Task: estimate the DFT (r2SCAN) result for tetragonal CuInMg2Se4 (No. 82).
Answer: theoretical density 4.43 g cm⁻³, energy relative to the most stable decomposition products 20 meV/atom and cohesion energy 3.47 eV per atom

Task: estimate the r2SCAN+U result for cubic calcium gallate (No. 227).
Answer: theoretical density 4.93 g cm⁻³

Q: What does DFT (r2SCAN) give for spinel zinc ferrite (No. 227)?
A: The theoretical density is 5.36 g cm⁻³, the energy relative to the most stable decomposition products is 29 meV/atom and the cohesion energy is 4.80 eV per atom.
Experiment gives it a density of 5.33 g/cm³ (spinel, specific gravity).

Q: What does r2SCAN+rVV10 give for HgPo (Fm-3m)?
A: The theoretical density is 11.41 g cm⁻³, the energy relative to the most stable decomposition products is 56 meV/atom, the cohesion energy is 1.58 eV per atom and the Fermi-level density of states is 0.60 per eV per atom.
Experimentally, HgPo (Fm-3m) has a density of 11.1 g/cm³ (halite type).

Q: What does DFT (r2SCAN) give for trigonal O15Sr5Ta4 (No. 165)?
A: The theoretical density is 7.27 g cm⁻³, the energy relative to the most stable decomposition products is -15 meV/atom and the cohesion energy is 6.80 eV per atom.

Q: What does hybrid DFT (HSE06) give for TmSc(BO3)2 (R-3)?
A: The theoretical density is 5.16 g cm⁻³ and the energy relative to the most stable decomposition products is 14 meV/atom.

Task: estimate the DFT (r2SCAN) result for hexagonal Hf5Sn3 (No. 193).
Answer: theoretical density 11.87 g cm⁻³, energy relative to the most stable decomposition products -24 meV/atom, cohesion energy 5.63 eV per atom and Fermi-level density of states 0.45 per eV per atom

Task: estimate the DFT (r2SCAN) result for monoclinic Ga2Mg2N4Sr (No. 8).
Answer: theoretical density 4.77 g cm⁻³, energy relative to the most stable decomposition products -28 meV/atom and cohesion energy 4.17 eV per atom
Experiment gives Ga2Mg2N4Sr (tetragonal, I4/m) a density of 4.77 g/cm³ (173 K, calculated from X-ray cell).